Calculations on a two-dimensional crystal of Sn4Te5SSe2 with PBEsol yield a density of states within about 0.4 eV of the Fermi energy of 0.306 states/eV per atom and an enthalpy of mixing from the two-dimensional end members Sn2S3Se and Sn2Te3Se of the same structure type of 12.89 meV atom⁻¹.
With r2SCAN, we obtain for substitutional Zn on the Co site (ZnCo) (next to 4 Co, 4 Ni and 4 Pt) in Ni3Pt2Co3 (space group P4mm, No. 99) (16.7% Zn) a density of states within about 0.4 eV of the Fermi energy of 0.903 states/eV per atom, a near-EF spin polarization of -67.82 %, a total spin moment ms of the cell of 15.53 μ_B and a maximum atom-resolved spin moment of 2.057 μ_B.
With rev-vdW-DF2, we obtain for As substituting for Se (site 3 of 6) in NbWSSe3 (space group P3m1) (4.17% As) a density of states within about 0.4 eV of the Fermi energy of 0.509 states/eV per atom.
Calculations on a neutral Zn-on-Cu antisite defect (ZnCu) (site 3 of 3) in ZnCuO2 (space group P3m1, No. 156) (48-atom cell) with r2SCAN yield a density of states within about 0.4 eV of the Fermi energy of 0.661 states/eV per atom.
Calculations on a neutral Zr-on-Ti antisite defect (ZrTi) (site 4 of 6) in Ti3Zr2 (space group Cm, No. 8) (30-atom cell) with r2SCAN+rVV10 yield a density of states within about 0.4 eV of the Fermi energy of 1.083 states/eV per atom.
Calculations on substitutional Ag on the Ni site (AgNi) in Sn4NiCo (space group P4/mmm, No. 123) (1 in 4) with LDA yield a density of states within about 0.4 eV of the Fermi energy of 0.460 states/eV per atom.
Calculations on a neutral Cu-on-Sn antisite defect (CuSn) in CuSnO2 (space group P4mm, No. 99) (32-atom cell) with optB88-vdW (remark: doubtful: the average over energy may be far from the value at the Fermi level itself, and can even change the other way) yield a density of states within about 0.4 eV of the Fermi energy of 0.439 states/eV per atom.
Calculations on NbRuSr2O6 (space group I4/m, No. 87) with PBE yield a density of states within about 0.4 eV of the Fermi energy of 0.288 states/eV per atom, a near-EF spin polarization of -59.87 % and a maximum atom-resolved spin moment of 0.799 μ_B.
Calculations on Al substituting for Si (site 1 of 8) in Sn3Si4 (space group R3m) (12.5% Al) with vdW-DF-cx yield a density of states within about 0.4 eV of the Fermi energy of 0.216 states/eV per atom.
With r2SCAN, we obtain for substitutional Ag on the Ni site (AgNi) (next to 2 Al, 6 Ni and 6 Si) in Al2Ni4CoSi3 (space group Amm2, No. 38) (25% Ag) a density of states within about 0.4 eV of the Fermi energy of 0.435 states/eV per atom.
Calculations on Ru substituting for Fe (site 2 of 2) in TaFe2 (space group P63/mmc) (12.5% Ru) with PBEsol (remark: doubtful) yield a density of states within about 0.4 eV of the Fermi energy of 1.261 states/eV per atom, a near-EF spin polarization of -2.26 %, a total spin moment ms of the cell of 2.012 μ_B and a maximum atom-resolved spin moment of 0.785 μ_B.
With LAK, we obtain for HfTaSi4 (space group C2/m) a density of states within about 0.4 eV of the Fermi energy of 0.353 states/eV per atom.
With PBE, we obtain for HfTiNb2N4 (space group Pmm2) a density of states within about 0.4 eV of the Fermi energy of 0.400 states/eV per atom.
With LDA, we obtain for Pt3Pd5 (space group I4/mmm, No. 139) a density of states within about 0.4 eV of the Fermi energy of 1.557 states/eV per atom.
With LDA, we obtain for substitutional C on the N site (CN) in MoTaN2 (space group P-3m1, No. 164) (12.5% C) a density of states within about 0.4 eV of the Fermi energy of 0.352 states/eV per atom.
With r2SCAN, we obtain for a neutral Ru vacancy defect (VRu) in AlRu2Nb (space group P4/mmm, No. 123) (32-atom cell) a density of states within about 0.4 eV of the Fermi energy of 0.307 states/eV per atom.
With PBE+D3(BJ), we obtain for V2WMoS8 (space group Pmm2) (remark: doubtful) a density of states within about 0.4 eV of the Fermi energy of 0.460 states/eV per atom.
Calculations on substitutional Ag on the Cu site (AgCu) in lautite (CuAsS) (1 in 8) with PBE yield a density of states within about 0.4 eV of the Fermi energy of 0.108 states/eV per atom.
Calculations on substitutional Ga on the As site (GaAs) in ThCr2Si2-type Ru2BaAs2 (1 in 10) with PBEsol yield a density of states within about 0.4 eV of the Fermi energy of 0.406 states/eV per atom.
Calculations on Pb2Au2Cu2Zr3 (space group Amm2, No. 38) with SCAN yield a density of states within about 0.4 eV of the Fermi energy of 0.427 states/eV per atom.
With PBE, we obtain for substitutional Ga on the Si site (GaSi) in Pt4GeSi (space group C2/m, No. 12) (1 in 4) a density of states within about 0.4 eV of the Fermi energy of 0.291 states/eV per atom.
Calculations on Fe2P-type palladium silicide with SCAN yield a density of states within about 0.4 eV of the Fermi energy of 0.204 states/eV per atom.
Calculations on SnHgNa2 (space group F-43m, No. 216) with PBE+D3(BJ) yield a density of states within about 0.4 eV of the Fermi energy of 0.188 states/eV per atom.
Calculations on substitutional Ge on the As site (GeAs) in NbTaAsP (space group Imm2, No. 44) (1 in 9) with PBE yield a density of states within about 0.4 eV of the Fermi energy of 0.266 states/eV per atom.